First-principles data

- α-cristobalite SiO$_2$(101) slab with 4.9 single Si–OH groups per square nanometer of surface, reaction O-Ti(C5Me5)(OMe)2* + H2O → O-Ti(C5Me5)(OH)(OMe)* + MeOH (co-reactant's ligand exchange; following O-H* + Ti(C5Me5)(OMe)3 → O-Ti(C5Me5)(OMe)2* + MeOH; the grafted Ti is bonded to one O of the surface), cell area 1.63 nm²: r2SCAN+rVV10 (remark: not checked against measurements) ΔE$_{ads}$ of the pre-reaction complex (negative when bound) -0.76 eV, reaction energy after byproduct desorption, relative to the separated reactants 0.17 eV, ΔE$_{rxn}$ (separated reactants → separated products, best site found) -0.03 eV, ΔE$_{rxn}$ from separated reactants to products still adsorbed on the surface -0.12 eV, energy cost of releasing the product molecule from the surface into the gas phase 0.29 eV
- Si(111), with one H on each top Si atom, etch step (*Si)3SiH + NF2(g) → (*Si)3Si• + NHF2(g) (NF2• taking H), 1.15 nm² cell: rev-vdW-DF2//r2SCAN+rVV10 (remark: not checked against measurements) ΔE$_{ads}$ prior to reaction (< 0 when bound) -0.11 eV, reaction energy ΔE$_r$ (free reactants → free products) 0.15 eV, E(adsorbed products) − E(separated reactants) -0.09 eV, energy required to desorb the volatile reaction product 0.24 eV
- hydroxylated α-phase Al$_2$O$_3$(0001) at 15.3 bridging OH per nm², reaction O-H* + SiHMe3 → O-SiMe3* + H2 (first ligand exchange), cell area 1.37 nm²: r2SCAN+rVV10 (remark: not checked against measurements) ΔE$_{ads}$ of the pre-reaction complex (negative when bound) -0.48 eV, reaction energy after byproduct desorption, relative to the separated reactants 0.46 eV, ΔE$_{rxn}$ (separated reactants → separated products, best site found) -0.97 eV, ΔE$_{rxn}$ from separated reactants to products still adsorbed on the surface 0.38 eV, energy cost of releasing the product molecule from the surface into the gas phase 0.07 eV
- H-terminated Ge(001)-(2×1), reaction Si2H6(g) + H* → Si2H5* + H2(g) (exchange with a surface group; the molecule's Si atom gives one of its own H atoms to the leaving group, and takes the surface's) at a surface Ge atom, 2.56 nm² supercell: ωB97M-V//r2SCAN+rVV10 (remark: not checked against measurements) adsorption energy of the reactant before it reacts (negative values mean binding) -0.51 eV, net reaction energy including product desorption, from separated reactants to separated products -0.44 eV, reaction energy to the adsorbed product state, referenced to the separated reactants, before desorption -0.52 eV, E$_{des}$ (product) 0.08 eV
- monoclinic ZrO$_2$ (001) surface without adsorbates, etch step *ZrF + HF(g) → *ZrF-F + H (on 1 O), where F is shared with Zr (HF splitting its H-F bond; once the site has reacted with 1 HF), cell area 1.07 nm²: r2SCAN+rVV10 (remark: not checked against measurements; the surface is metastable, as it has a lower form) ΔE$_{ads}$ prior to reaction (< 0 when bound) -0.86 eV, E$_{rxn}$ (product minus isolated reactants) -2.57 eV
- amorphous InGaZnO4 with 6.9 OH per nm², reaction O-SnCl3* + H2O → O-SnCl2(OH)* + HCl (co-reactant's ligand exchange; following O-H* + SnCl4 → O-SnCl3* + HCl; the grafted Sn is bonded to one O and one OH of the surface), 1.16 nm² cell: r2SCAN+rVV10 (remark: not checked against measurements; includes a rearrangement of the surface; one patch of a glass that a learned potential made; other bonds change too) ΔE$_{ads}$ of the pre-reaction complex (negative when bound) -1.04 eV
- (01$\bar{1}$2) surface of α-AlF$_3$ at its hexacoordinate site, ligand transfer F* + SiHCl(CH3)2 → H* + SiFCl(CH3)2, which hands H to a top Al atom (originally bonded to 6 F), 1.92 nm² supercell: ωB97M-V//r2SCAN+rVV10 (remark: not checked against measurements) ΔE$_{ads}$ before reaction (negative if bound) -1.10 eV, reaction energy ΔE = E(separated products) − E(separated reactants) 0.46 eV, reaction energy to the adsorbed products, referenced to the separated reactants, excluding desorption -0.98 eV, reaction energy of the product desorption step 1.45 eV
- ($\bar{1}$11) surface of β-ZrF$_4$, ligand transfer F* + HCOOH → HCOO* + HF, which hands HCOO to a top Zr atom (originally bonded to 6 F), 1.80 nm² supercell: HSE06-D3(BJ)//r2SCAN+rVV10 (remark: not checked against measurements) ΔE$_{ads}$ before reaction (negative if bound) -1.14 eV, reaction energy to the adsorbed products, referenced to the separated reactants, excluding desorption 0.35 eV, reaction energy from the separated reactants to the separated products, in the surface's lowest form found 0.13 eV